{"compound": "HfCl4 adsorbed on the hydroxylated anatase TiO2 (001) surface (4.7 terminal OH nm⁻²)", "system": "coverage 0.78 per nm², intact", "method": "RPA+rSE@PBEsol//r²SCAN+rVV10", "remark": "not checked against measurements; the real surface's reconstruction is left out", "adsorption energy (negative if bound) [eV]": -2.51}
{"compound": "H2 adsorbed on Mo(110) precovered with 1.1 PhEt per nm²", "system": "1.75 nm² cell, PhEt: ethylbenzene", "method": "optB88-vdW//rev-vdW-DF2", "remark": "the same calculation in rev-vdW-DF2 missed its lab check on clean surfaces; it may split as it lands", "adsorption energy E_ads (negative = bound) [eV]": -0.34}
{"compound": "SF6 at the CH3-terminated Si(111) surface, one CH3 per topmost Si", "system": "coverage 0.87 per nm², intact", "method": "r²SCAN+rVV10", "remark": "not checked against measurements", "adsorption energy (negative if bound) [eV]": -0.19}
{"compound": "Ni(CO)4 on Al/Ni-terminated NiAl(110) with 2.1 preadsorbed C2H5 per nm²", "system": "0.94 nm² cell", "method": "RPBE//rev-vdW-DF2", "remark": "the same calculation in rev-vdW-DF2 missed its lab check on clean surfaces; an adsorbed state may be short-lived", "adsorption energy E_ads (negative = bound) [eV]": 0.09}
{"compound": "CH3CHCH2_ad on the mixed Co–Si termination of CoSi(100) already covered by Si adatoms at an areal density of 15.4 nm⁻²", "system": "1.17 nm² cell", "method": "rev-vdW-DF2", "remark": "this method missed its lab check on clean surfaces; the surface itself rearranges", "adsorption energy E_ads (negative = bound) [eV]": -1.74, "ΔE_ads relative to the clean surface (positive = weaker adsorption) [eV]": -0.42}
{"compound": "tBuCOOH adsorbed on hydroxylated monoclinic HfO2(-111), with 2.3 terminal OH and 2.3 bridging OH per nm²", "system": "coverage 0.76 per nm², intact", "method": "r²SCAN+rVV10", "remark": "not checked against measurements; at best metastable, as a reacted form is lower in r2SCAN+rVV10", "adsorption energy (negative if bound) [eV]": -1.75}
{"compound": "HCl on the 0.25 ML hcp-O (2×2) precovered Ru(0001) surface", "system": "coverage 0.99 per nm², intact", "method": "rev-vdW-DF2", "remark": "not checked against measurements; at best metastable, as a reacted form is lower in r2SCAN+rVV10", "adsorption energy (negative if bound) [eV]": -0.62}
{"compound": "HBr(ads) on freestanding ML-WSe2", "system": "coverage 0.66 per nm², intact", "method": "RPBE-D3//r²SCAN+rVV10", "remark": "not checked against measurements", "adsorption energy (negative if bound) [eV]": -0.23}
{"compound": "AlCl3 adsorbed on fluorinated rutile GeO2(110), with 5.6 terminal F and 5.6 bridging F per nm²", "system": "coverage 0.93 per nm², intact", "method": "r²SCAN+rVV10", "remark": "not checked against measurements; the gap nearly closes, so it's sensitive to the cell and method; depends on the slab's thickness; counts from the monomer, though the vapour can be largely dimers; at best metastable, as a reacted form is lower in r2SCAN+rVV10", "adsorption energy (negative if bound) [eV]": -0.98}
{"compound": "hexafluoroacetylacetone (enol) adsorbed on α-cristobalite SiO2(101) with 4.9 single silanols per nm²", "system": "coverage 0.61 per nm², intact", "method": "ωB97M-V//r²SCAN+rVV10", "remark": "the same calculation in r2SCAN+rVV10 missed its lab check", "adsorption energy (negative if bound) [eV]": -0.74}
{"compound": "(CH3)2NNH2(ads) on NH-precovered Rh(111) with a NH areal density of 7.9 × 10^14 cm⁻²", "system": "1.01 nm² cell", "method": "optB88-vdW//rev-vdW-DF2", "remark": "the same calculation in rev-vdW-DF2 missed its lab check on clean surfaces", "adsorption energy E_ads (negative = bound) [eV]": -0.75}
{"compound": "MoOCl adsorbed on Mo/N-terminated β-Mo2N(001)", "method": "r²SCAN+rVV10//rev-vdW-DF2", "remark": "the same calculation in rev-vdW-DF2 missed its lab check", "adsorption energy E_ads (negative = bound) [eV]": -5.95, "reaction energy to form it from solid molybdenum and gaseous HCl, H2O and H2 [eV]": -2.68}